First-principles data

MoSnS4, two-dimensional crystal, cell parameters taken from ZrSnS4 | DFT-LDA (remark: doubtful) | density of states within about 0.2 eV of the Fermi energy: 0.391 states/eV per atom
beta-Si3N4, biaxial ε_∥ = -1%, (10-10) plane | GGA-PBE | electron band mass: 0.50 m0; vs observed: Si3N4 (amorphous): electron mass = 0.5 m_e (film, approximate value)
cubic AgMgAuSn (space group F-43m) | revPBE | cell volume per atom: 20.5 Å³ per atom
orthorhombic Hf3Nb5C2N6 (space group Amm2) | optB88-vdW | theoretical band-gap energy: 0.00 eV
trigonal ZrSnS3Se (space group P3m1), +1.5% equibiaxial strain in (0001), other strain components zero | rev-vdW-DF2 | electron band mass: 0.61 m0
In2AlAsSb2 (space group P3m1) | PBE+D4 | theoretical band-gap energy: 0.00 eV
SiGe (space group Cm) | GFN1-xTB (tight binding) | cell volume per atom: 23.2 Å³ per atom
trigonal CdZnO2 (space group P3m1), biaxial ε_∥ = +3%, (0001) plane | r2SCAN meta-GGA | E_strain: 10.09 meV per atom | avg. in-plane stress (+ = tension): 3.658 GPa
Sb8Se6Te5S, two-dimensional crystal, biaxial in-plane strain ε = +3% | GGA-PBE (remark: doubtful) | EA: 4.17 eV
tetragonal BaSrTi2O6 (space group P4/mmm) | GGA-PBEsol | length of lattice vector a: 5.566 angstrom | cell length c: 3.931 angstrom | theoretical density: 5.680 g/cm³ | mean NN distance: 2.128 angstrom
rhombohedral Ni4GeSi3 (space group R3), biaxial ε_∥ = -0.5%, (0001) plane | PW91 | density of states within about 0.2 eV of the Fermi energy: 0.358 states/eV per atom
MnBr2, two-dimensional crystal | r2SCAN0 | maximum site-projected spin moment: 4.616 μB
BiSbS3 (space group C2/m) | r2SCAN+D3(BJ) | formation enthalpy: -0.38 eV atom⁻¹
monoclinic BaAu2PbO4 (space group C2/m), biaxial ε_∥ = +1.5%, (001) plane | MACE-MPA-0 (machine-learned potential) | E_strain: 1.152 meV per atom | avg. in-plane stress (+ = tension): 0.654 GPa
Lu2Hf2O7 pyrochlore | GGA-PBEsol | bulk modulus K: 188 GPa
orthorhombic HfZrO4 (space group Cmmm) | GW (G0W0@LDA) | theoretical band-gap energy: 5.49 eV
tetragonal NbVO4 (space group I41md), under uniaxial strain of -1.5% in the [001] direction | GGA-PBEsol | average lateral strain: 0.446 %
orthorhombic GaAl2 (space group Cmcm) | r2SCAN meta-GGA | density of states within about 0.2 eV of the Fermi energy: 0.370 states/eV per atom
rhombohedral Ru4Ge3Si (space group R3), biaxial ε_∥ = +2%, (11-20) plane | HSE06 hybrid DFT (remark: doubtful: the step to a band edge, which was taken from another method's bands, may not hold here) | theoretical smallest direct gap: 0.597 eV
Ga5InAs6 (space group P3m1) | GGA-PBEsol | formation enthalpy: -0.28 eV atom⁻¹
rhombohedral PdPtAl4 (space group R-3m), under 7.5 GPa | SCAN | density of states within about 0.2 eV of the Fermi energy: 0.371 states/eV per atom
tetragonal TaNbC2 (space group P4/mmm) | GGA-PBEsol | cell volume per atom: 11.0 Å³ per atom
tetragonal GdRh2As2 (space group P4/nmm) | PBE+U | length of lattice vector a: 4.246 angstrom | cell length c: 10.07 angstrom
tetragonal RbLaAu4O8 (space group I-4) | GGA-PBEsol | length of lattice vector a: 6.283 angstrom | cell length c: 10.18 angstrom | theoretical density: 9.427 g/cm³ | mean NN distance: 2.092 angstrom | shortest Au–neighbor distance in the first coordination shell: 1.997 angstrom | longest Au–X distance (X = first-shell neighbor): 2.010 angstrom